crystal	symmetry	system	method	result
CuLuO2	R-3m	temperature: 300	Boltzmann equation in r2SCAN+U	r2SCAN+U direction-averaged lattice thermal conductivity κ_L at 300 K 22.1 W/m-K; r2SCAN+U BTE phonon thermal conductivity κ_ph in the direction of poorest heat conduction at 300 K 20.71 W/m-K; r2SCAN+U Boltzmann-transport phonon thermal conductivity anisotropy factor (highest/lowest direction) at T = 300 K 1.20; average phonon linewidth-to-frequency ratio at 300 K from the Boltzmann transport equation with r2SCAN+U 1.40 %; coherence fraction κ_C/κ_L at 300 K (r2SCAN+U, BTE) 0.00 %
GdAgBi2	P4/nmm	-	r2SCAN+rVV10	V/N 26 Å3/atom
Ag2GaAlTe4	I-4	-	r²SCAN	highest principal lattice thermal conductivity (LTC) at 300 K from an r2SCAN phonon BTE calculation 1.69 W/m-K
OsTa8	R-3	-	r2SCAN+rVV10	crystal density 17.46 g cm⁻³; E_compound − E_competing phases 8 meV/atom; atomisation energy per atom 8.53 eV/atom; N(E_F) 0.93 per eV per atom